Calculated properties

Crystal & System & Functional & Remark & Core-level O 1s binding energy (from the vacuum level of the adsorbate-free surface, calibrated to one measured line) [eV] & Core-level O 1s binding-energy shift (relative to the substrate's own line) [eV] & Final-state (screening) part of the O 1s shift (relative to the substrate's own line) [eV] \\
\hline
α-cristobalite SiO$_{2}$(101) surface with 4.9 single silanol groups per nm² & surface O atom (bonded to H, and to O of the adsorbate; accepting an H bond from O, donating an H bond to O; 0.1 Å above the adsorbate-free surface's top heavy atom) beside reacted atomic O (turned into HO2 (with OH from the slab, on Si)), θ = 0.61 nm⁻² & r2SCAN ΔSCF on r2SCAN+rVV10 geometries & its lab check passed, but had no case like this; other products may be lower; less sure, as electrons probably drifted into a level that the hole pulls down & 539.68 & 1.71 & 0.08 \\